Calculated properties

RPBE//rev-vdW-DF2 gives the reaction C6H6* → cyclo[CCHCHCHCHCH]* + H* on Si-terminated tetragonal MoSi2(112) precovered with 16.9 Si per nm² (slab cell with a surface area of 1.24 nm²) (remark: the layer has a lower arrangement that the search missed; the surface itself rearranges; counts from the reactant's rearranged layer; the top may be too high, as its layer is in a higher form than the reactant's) an ETS − E(gas-phase reactant) of 2.19 eV and a ΔETS relative to the clean surface (gas-phase reference for both) of 1.08 eV. RPBE at r2SCAN's lattice predicts that the hydrogen interstitial adjacent to zirconium on the aluminum site (H_i–Zr_Al) in alpha-aluminum(III) oxide (R-3c, #167) (charge -2, C3 symmetry, local vibrational mode: the highest of 2, an asymmetric Al-H-Zr stretch) (remark: rough, as the stretch pulls hard on its neighbours) has a harmonic wavenumber ν̃ of 2384 cm^-1. HSE06-D3(BJ)//r2SCAN+rVV10 predicts that the reaction N-H* + Hf(MeCp)2Me(OMe) → N-Hf(MeCp)2Me* + MeOH (Hf(MeCp)2Me(OMe) = methoxo(methyl)bis(methylcyclopentadienyl)hafnium) at a full inhibitor layer of acetic acid (bound by AcOH + NH2* → C2H3O2* + NH3; 4.3 per nm²) on amorphous Si3N4 surface with 4.3 NH2 nm⁻² and 4.3 NH nm⁻² (in-plane cell area 1.16 nm²) (remark: not checked against measurements; a spectator ligand has slipped on or left its metal; its edge-sharing tetrahedra may be unusually reactive; one patch of a glass that a learned potential made; the slab has a lower form) has a transition-state energy relative to the separated reactants of 1.63 eV, an ETS − EIS, with the adsorbed state as initial state (IS) of 2.50 eV, a shift of the transition-state energy by the inhibitor, inhibited less uninhibited surface, each at its best site of 1.88 eV, an energy change of reaction from isolated reactants to adsorbed products of 1.27 eV and an overall reaction energy, separated reactants to separated products of 1.91 eV. r²SCAN predicts that a Zn atom (bonded to 4 O; 3.47 Å from the defect) at an O vacancy (charge +2; the missing O was bonded to 1 In, 1 Ga and 1 Zn; nearest metals Zn at 2.3 Å, Zn at 2.8 Å, Ga at 3.0 Å, Ga at 3.0 Å and In at 3.2 Å) in non-crystalline InGaZnO4 formed by cooling at 3 kelvin per picosecond (remark: such values missed their lab check; a learned potential made the glass) has a ⁶⁷Zn quadrupole coupling C_Q (eQV_zz/h) of 22.0 MHz and an EFG asymmetry parameter η of 0.55.